First-principles data

| Compound | Symmetry | Case | Functional | VBM depth below vacuum [eV] |
|---|---|---|---|---|
| calcium orthotellurate (Ca3TeO6) | P2_1/c | (001) slab, O-terminated, with O and CaTe beneath, from the bulk band edges | HSE06 hybrid DFT | 7.01 |
| Ca5Al2Si3O14 | C2/c | (010) slab, terminated by 2 O (out of 8 O), with 6 O (out of 8 O) and Ca beneath, from the bulk band edges | HSE06 hybrid DFT | 6.81 |